First-principles data

Crystal	Symmetry	Method	Enthalpy of formation [eV atom⁻¹]
sodium tetrachloropalladate(II)	P4/mmm	r2SCAN+rVV10	-1.50
CaFe₂P₂	I4/mmm	r²SCAN	-0.76
KMgHF₂	Pmma	r2SCAN+rVV10	-2.53
LiSe	P63/mmc	r²SCAN	-0.99
ScAuSi	P6₃mc	r²SCAN	-0.80
KB₂PO₆	Pna2₁	r2SCAN+rVV10	-2.54
InTeBr	P3m1	r2SCAN+rVV10	-0.65
BaCd₃In₂	P6/mmm	GGA-PBE	-0.23
Pt2HfAl	P63/mmc	r²SCAN	-1.23
Th5Sc2Ir3	P4/mbm	r²SCAN	-0.61
ScTaCN	P4/nmm	r2SCAN+rVV10	-1.49
Mg₅CuHg₃	I4mm	r²SCAN	-0.15
CsAlH₅As₃O₁₂	Cc	r²SCAN	-1.56
SrCaAuSb	F-43m	r²SCAN	-1.03
SrPt₂Cd₄	P4₂/mnm	r²SCAN	-0.53